Calculated properties

beta-yttrium pyrosilicate, neutral Si-site vacancy, 33-atom cell, from the pure elements by DFT (PBE) => ΔE<sub>f</sub> 15.42 eV
Mo<sub>3</sub>WTa<sub>3</sub> [R3m, rhombohedral], neutral Ta-site vacancy (site 1 of 3), 28-atom cell, from the pure elements by DFT (PBEsol) => ΔE<sub>f</sub> 4.42 eV
willemite-II Si3N4 [I-43d], neutral Si vacancy, 28-atom cell, N-rich by PET-OMat-S+D3(BJ) (machine-learned potential) => ΔE<sub>f</sub> 7.74 eV
Nb<sub>3</sub>CN<sub>2</sub> [P-6m2, hexagonal], neutral C-site vacancy, 24-atom cell, from the pure elements by DFT (PBE) (remark: doubtful: it includes the strain energy of another functional's geometry) => ΔE<sub>f</sub> 1.82 eV
HfGe2 [Cmcm], neutral Hf vacancy, 30-atom cell, Ge-rich by MACE-MPA-0 (machine-learned potential) => ΔE<sub>f</sub> 1.05 eV
4H-zinc sulphide [P6<sub>3</sub>mc, hexagonal], neutral Zn self-interstitial, 32-atom cell, Zn-rich by DFT (PBEsol) => ΔE<sub>f</sub> 3.10 eV
α-quartz silicon dioxide, neutral Si-site vacancy, 27-atom cell, Si-rich by PBE+D3 (remark: doubtful: it includes the strain energy of another functional's geometry) => ΔE<sub>f</sub> 15.13 eV
Li<sub>3</sub>Na<sub>3</sub>Cl<sub>4</sub>I<sub>2</sub> [P2/m, monoclinic], neutral Cl-site vacancy (site 1 of 2), 24-atom cell, from the pure elements by PET-OMat-S+D3(BJ) (machine-learned potential) => ΔE<sub>f</sub> 4.94 eV
cubic gallium(III) phosphide, neutral Ga antisite on the P site, 32-atom cell, P-rich by SCAN (remark: doubtful: it includes the strain energy of another functional's geometry) => ΔE<sub>f</sub> 3.87 eV
Ga5P2AsSb2 [Cm], neutral P vacancy (site 1 of 2), 30-atom cell, from the pure elements by PBE+D3 (remark: doubtful: it includes the strain energy of another functional's geometry) => ΔE<sub>f</sub> 2.69 eV
monoclinic In2GaAlN4 [Pm, No. 6], neutral gallium vacancy, supercell size: 32 atoms, reference: pure elements by DFT (PBEsol) (remark: doubtful: it includes the strain energy of another functional's geometry) => ΔE<sub>f</sub> 7.42 eV
Tl3AsSe2S [Cm], neutral S-on-Se antisite, 28-atom cell, from the pure elements by DFT (PBE) => ΔE<sub>f</sub> 0.00 eV
GeSnO<sub>4</sub> [Cmmm, orthorhombic], neutral Ge antisite on the Sn site, 24-atom cell, from the pure elements by AM05 (remark: doubtful: it includes the strain energy of another functional's geometry) => ΔE<sub>f</sub> -0.01 eV
Si<sub>2</sub>CGe [R3m, rhombohedral], neutral Ge antisite on the Si site (4-fold site), 28-atom cell, from the pure elements by PET-MAD-S 1.6 (machine-learned potential) => ΔE<sub>f</sub> 0.56 eV
Al<sub>2</sub>YLaO<sub>6</sub> [Imm2, orthorhombic], neutral Al antisite on the Y site, 40-atom cell, from the pure elements by WC (remark: doubtful: it includes the strain energy of another functional's geometry) => ΔE<sub>f</sub> 4.30 eV
Li2NbBiO6 [R3], neutral Li-on-Nb antisite, 40-atom cell, from the pure elements by SevenNet-0 (machine-learned potential) => ΔE<sub>f</sub> 9.90 eV
Ti2CN [Pmmn], neutral H interstitial, 32-atom cell, from the pure elements by PET-MAD-S 1.6 (machine-learned potential) => ΔE<sub>f</sub> 1.37 eV
CsSbP2O8 [P-3], neutral O vacancy (4-fold site), 36-atom cell, from the pure elements by DFT (r2SCAN) => ΔE<sub>f</sub> 4.12 eV
Ga<sub>3</sub>In<sub>4</sub>As<sub>7</sub> [Cm, monoclinic], neutral In-site vacancy (site 2 of 4), 42-atom cell, from the pure elements by r2SCAN+rVV10 (remark: doubtful: it includes the strain energy of another functional's geometry) => ΔE<sub>f</sub> 3.50 eV
InBNSb [R3m, rhombohedral], neutral N-site vacancy, 28-atom cell, from the pure elements by optB88-vdW (remark: doubtful: it includes the strain energy of another functional's geometry) => ΔE<sub>f</sub> 1.33 eV
Zr<sub>2</sub>CN [P4/mmm, tetragonal], neutral N antisite on the C site, 32-atom cell, from the pure elements by MACE-MPA-0 (machine-learned potential) => ΔE<sub>f</sub> -1.73 eV
AlIn<sub>5</sub>PAs<sub>5</sub> [P1, triclinic], neutral Al antisite on the As site (site 5 of 5), 24-atom cell, from the pure elements by DFT (PBEsol) (remark: doubtful) => ΔE<sub>f</sub> 2.07 eV
orthorhombic ruthenium diboride, neutral B self-interstitial, 24-atom cell, B-rich by DFT (PBEsol) => ΔE<sub>f</sub> 2.82 eV
SnGeSi [P3m1], neutral Ge vacancy (next to 1 Ge and 3 Sn), 24-atom cell, from the pure elements by MS2 => ΔE<sub>f</sub> 1.80 eV